compound	space group	theory	remark	excess enthalpy over a mechanical mixture of P4/mmm TlAlF4 and P4/mmm AgAlF4 [meV per atom]
TlAgAl2F8	I4/mmm	DFT (PBEsol)	doubtful: the cell and its end members may not have kept one structure	-1.215